Calculated properties

We ran r2SCAN on ScCu<sub>2</sub>GaO<sub>4</sub> (space group P-3m1) (biaxial ε<sub>∥</sub> = +2.25%, (0001) plane) and found that its unit-cell parameter a is 3.169 angstrom, its c is 11.33 angstrom, its crystal density is 5.154 g cm⁻³, its mean nearest-neighbour (NN) spacing is 1.897 angstrom, its shortest O nearest-neighbour distance is 1.830 angstrom and its distance from oxygen to the furthest atom in its first coordination sphere is 2.058 angstrom.

We ran WC on RuPtO<sub>4</sub> (space group Cmmm) (under 4 GPa) and found that its N(E) within ~0.2 eV of E<sub>F</sub> is 0.619 states/eV per atom.

When MnCoNi4 (space group Pmm2) (at 20 GPa) is calculated with LDA (remark: doubtful), the mean atomic volume is 9.4 Å³/atom.

When Fe<sub>7</sub>NiN<sub>2</sub> (space group I4/mmm) is calculated with PET-OMat-S (machine-learned potential), the formation energy per atom is -0.06 eV atom⁻¹.